First-principles data

| Compound | Space group | System | Theory | Remark | Result | expt. |
|---|---|---|---|---|---|---|
| Al4AgCo3 | P3m1, trigonal | same cell size and shape as Co3CuAl4 | hybrid DFT (HSE06) | - | net magnetic moment μ 0.6 μB/atom | - |
| InNaAs | P-1, triclinic | - | DFT-PBEsol | - | D_calc 4.760 g cm⁻³; average nearest-neighbor distance 2.809 Å; cell length a 4.124 Å; unit-cell parameter b 5.808 Å; c 7.106 Å; first-shell ⟨d⟩ at the As site 2.987 Å | - |
| Ga2Mn5Ge | I-4m2, tetragonal | - | hybrid DFT (HSE06) | not the ground state | average DOS within approximately ±0.4 eV of the Fermi level 0.405 states/eV per atom; maximum site-projected spin moment 4.445 Bohr magnetons | - |
| wurtzite MgSe | P63mc | -1.5% uniaxial strain along [11-20] | MN15 | - | computed band-gap energy 4.7 eV | unstrained MgSe (zinc blende, F-43m): band gap 4.05 eV (300 K) |
| Bi8O8Te3S | P4/mmm, tetragonal | - | MACE-MPA-0 (machine-learned potential) | - | V/N 20 Å³/atom | - |
| Y2S2Te | I4/mmm, tetragonal | - | DFT-PBEsol | - | V/N 26 Å³/atom | - |
| In3Cu2Y3 | P-62m, hexagonal | - | hybrid DFT (HSE06) | - | average DOS within approximately ±0.2 eV of the Fermi level 0.481 states/eV per atom | - |
| Fe5Ta4Ti | P4/mmm, tetragonal | - | PBEsol+SOC | - | net magnetic moment μ 0.3 μB/atom | - |
| Si2HCl5 | P21/c, monoclinic | 0.5 GPa | rVV10 | - | V/N 24 Å³/atom | - |
| Tl4Hg2SeS | P2/m, monoclinic | - | DFT (r2SCAN) | - | compression modulus 14 GPa | - |
| SrPt2GaAl | I-4m2 | - | hybrid DFT (HSE06) | doubtful: it includes the strain energy of another functional's geometry | ΔE_f -1.0 eV per atom | - |
| C54 TiGe2 | Fddd, orthorhombic | (010) in-plane biaxial strain of -0.5% | r²SCAN+SOC | - | computed band-gap energy 0.0 eV | unstrained TiGe2 (Fddd): band gap 0 eV (metallic, no gap) |